Task: estimate the r2SCAN result for the KFeAgF6(100) surface (C2, no. 5) (8.8 Å thick).
Answer: surface energy 0.4 J/m2

Q: What does HSE06 give for the Ti4N3(100) surface (I4/mmm, no. 139) (10.4 Å thick) (remark: doubtful: it includes the strain energy of another functional's geometry)?
A: The surface energy is 1.6 J/m2.

Q: What does PBEsol give for the CaCuO2(001) surface (Cmcm, no. 63) (7.7 Å thick)?
A: The surface energy is 1.0 J/m2.

Task: estimate the HSE03 result for the CsRbPdS2(100) surface (Imm2, no. 44) (11.0 Å thick) (remark: doubtful: it includes the strain energy of another functional's geometry).
Answer: surface energy 0.6 J/m2